Simulation summary

antipolar Pbca phase of Hf₀.₅Zr₀.₅O₂ with 6.25% of anion sites occupied by N and 3.12% of O sites left vacant for charge compensation, no applied stress, one SQS realization with cell contents Hf₁₆Zr₁₆O₅₈N₄ / r2SCAN (remark: not checked against measurements) / energy relative to the polar Pca21 phase: 6.8 meV per formula unit
CHOH on the (111) surface of iridium precovered with 11.6 fluorine atoms per nm², slab cell with a surface area of 1.03 nm² / RPBE//rev-vdW-DF2 (remark: the same calculation in rev-vdW-DF2 missed its lab check on clean surfaces) / formation energy (against CH4(g), H2O(g) and H2(g)): 0.91 eV / change in adsorption energy from the clean surface (positive if weaker): -0.64 eV
dissociative electron attachment to gas-phase H₂NO yielding H⁻ and HNO / PBE0-D3(BJ)//ωB97X-D3(BJ) (remark: not checked against measurements) / thermochemical threshold energy at 0 K: 2.36 eV
elementary step AlH₂F* → AlH₂* + F* at the Al/Ir-terminated (110) surface of IrAl / harmonic transition-state theory on rev-vdW-DF2 (remark: this method missed its lab check on barriers; a bond is so stretched that an adsorbate may be little more than its pieces; the saddle has no imaginary mode on a rigid slab) / log10 of the forward rate constant in s⁻¹ (200 °C): -3.7 / log10 of the forward rate constant in s⁻¹ (300 °C): -0.9 / log10 of the forward rate constant in s⁻¹ (400 °C): 1.1 / log10 of the backward rate constant in s⁻¹ (300 °C, per site at unit coverages): 11.0